compound & system & functional & remark & result \\
\hline
a-HfO$_2$ (6.7 OH/nm²) & reaction [C6H5N]H* + ZnEt2 → [C6H5N]ZnEt* + C2H6 (ZnEt2 = diethylzinc) at a full inhibitor layer of aniline (bound by aniline + OH* → C6H6N* + H2O; 4.2 per nm²), 1.19 nm² cell, gas at 10 Pa & transition-state theory on HSE06-D3(BJ)//r²SCAN+rVV10 & not checked against measurements; one patch of a glass that a learned potential made; with estimated vibrations & log10(net TOF / s⁻¹) at 150 °C, without competing reactions -16.3; log10(net TOF / s⁻¹) at 250 °C, without competing reactions -13.6; log10(net TOF / s⁻¹) at 350 °C, without competing reactions -11.7 \\
amorphous SiO2 with 4.1 OH per nm², carrying the product of O-H* + Ru(acac)2(CO)2 → O-Ru(acac)(CO)2* + Hacac & H2 adsorbed, 1.45 nm² cell & transition-state theory on r²SCAN+rVV10 & not checked against measurements; one patch of a glass that a learned potential made; the precursor's own reaction is doubtful; the slab has a lower form & activation energy for molecular desorption from the Arrhenius equation at 250 °C 0.67 eV; log10 of the frequency factor for molecular desorption in s⁻¹ at 250 °C 15.5; base-10 logarithm of the rate constant for desorption of the intact molecule in s⁻¹ at 150 °C 7.5; base-10 logarithm of the rate constant for desorption of the intact molecule in s⁻¹ at 250 °C 9.0; base-10 logarithm of the rate constant for desorption of the intact molecule in s⁻¹ at 350 °C 10.0; base-10 logarithm of the rate constant for desorption of the intact molecule in s⁻¹ at 450 °C 10.8 \\
clean TiN(100) & Si2Cl6 adsorbed on a full inhibitor layer of butanethiol (bound by BuSH → C4H9S* + ½ H2; 5.6 per nm²), 1.78 nm² cell & optB88-vdW//r²SCAN+rVV10 & not checked against measurements; the reference layer relaxed to a lower form & E$_{ads}$ of the molecule (negative = bound) -0.54 eV \\
bare W(110) slab & reaction [C3H2N2]H* + Hf(NMe2)4 → [C3H2N2]Hf(NMe2)3* + HNMe2 (Hf(NMe2)4 = tetrakis(dimethylamido)hafnium) at a full inhibitor layer of imidazole (bound by imidazole → C3H3N2* + ½ H2; 6.1 per nm²), 1.48 nm² cell, gas at 10 Pa & transition-state theory on r²SCAN+rVV10 & not checked against measurements; with estimated vibrations & log10(net TOF / s⁻¹) at 150 °C, without competing reactions -13.2; log10(net TOF / s⁻¹) at 250 °C, without competing reactions -12.0; log10(net TOF / s⁻¹) at 350 °C, without competing reactions -11.1 \\
bare Cu(111) slab & reaction [C4H9S]* + Ru(chd)(CO)3 → [C4H9S]Ru(chd)(CO)2* + CO (Ru(chd)(CO)3 = tricarbonyl(1,3-cyclohexadiene)ruthenium) at a full inhibitor layer of butanethiol (bound by BuSH → C4H9S* + ½ H2; 6.1 per nm²), less one molecule per cell,, 1.48 nm² cell, gas at 10 Pa & transition-state theory on optB88-vdW//r²SCAN+rVV10 & not checked against measurements; from a constrained structure, not a true saddle; the final products' energy is unknown; with estimated vibrations & log10(net TOF / s⁻¹) at 150 °C, without competing reactions -30.7; log10(net TOF / s⁻¹) at 250 °C, without competing reactions -25.2; log10(net TOF / s⁻¹) at 350 °C, without competing reactions -21.4 \\
bare Ru(0001) slab & full inhibitor layer of (dimethylamino)dimethyl(octyl)silane (bound by SiMe2(nOct)(NMe2) → SiC12H28N* + ½ H2), 1.57 nm² cell, 1.9 molecules per nm² & r²SCAN+rVV10 & a molecule has in effect broken & fractional surface coverage by the molecules' van der Waals spheres 0.95; widest opening diameter 1.7 Å; average height of each molecule's highest atom above the surface 9.3 Å \\
bare Mo(110) & MoF6 adsorbed on a full inhibitor layer of pyridine (bound by pyridine → C5H4N* + ½ H2; 4.6 per nm²), 1.54 nm² cell & transition-state theory on r²SCAN+rVV10 & not checked against measurements; each molecule is taken to wait as the bound ion; the adsorbed precursor is ionized, so this holds only at about one per cell; with estimated vibrations & activation energy for molecular desorption from the Arrhenius equation at 400 °C 2.27 eV; log10 of the frequency factor for molecular desorption in s⁻¹ at 400 °C 15.3; base-10 logarithm of the rate constant for desorption of the intact molecule in s⁻¹ at 250 °C -6.6; base-10 logarithm of the rate constant for desorption of the intact molecule in s⁻¹ at 400 °C -1.7; base-10 logarithm of the rate constant for desorption of the intact molecule in s⁻¹ at 550 °C 1.4 \\
a-Si$_3$N$_4$ surface at coverages of 4.3 nm⁻² for F and 4.3 nm⁻² for NH & reaction N-H* + Hf(OtBu)4 → N-Hf(OtBu)3* + tBuOH (Hf(OtBu)4 = tetrakis(tert-butoxo)hafnium), 1.16 nm² cell & optB88-vdW//r²SCAN+rVV10 & r2SCAN+rVV10 missed its lab check on barriers; crowded by its periodic images; its edge-sharing tetrahedra may be unusually reactive; one patch of a glass that a learned potential made; the slab has a lower form & ΔE‡ (from the adsorbed state) 0.72 eV; transition-state energy referenced to the reactants at infinite separation -0.89 eV \\
wurtzite CoO(0001) with 5.7 bridging OH per nm² (a model of cobalt's native oxide), carrying the product of O-H* + Mo(NtBu)2(NMe2)2 → O-Mo(NtBu)2(NMe2)* + HNMe2 & reaction Mo(NtBu)2(NMe2)* + H2 → MoH(NtBu)2* + HNMe2, 1.40 nm² cell & HSE06-D3(BJ)//r²SCAN+rVV10 & not checked against measurements; the reference surface relaxed to a lower form & ΔE‡ (from the adsorbed state) 1.15 eV; transition-state energy referenced to the reactants at infinite separation 1.07 eV; E(adsorbed products) − E(separated reactants) -0.49 eV; energy of the separated products relative to the separated reactants 0.70 eV; desorption energy of the gaseous by-product 1.19 eV \\
a-Al$_2$O$_3$ (7.2 OH/nm²) & reaction O-H* + MoO2(acac)2 → O-MoO2(acac)* + Hacac (MoO2(acac)2 = bis(acetylacetonato)dioxomolybdenum) at a full inhibitor layer of acetylacetone (enol) (bound by Hacac + OH* → C5H7O2* + H2O; 3.6 per nm²), less one molecule per cell,, 1.11 nm² cell & rev-vdW-DF2//r²SCAN+rVV10 & not checked against measurements; one patch of a glass that a learned potential made; the inhibitors move aside, over an unknown barrier; the slab has a lower form; the top may be a constrained point on the way into the layer & transition-state energy referenced to the reactants at infinite separation 0.34 eV \\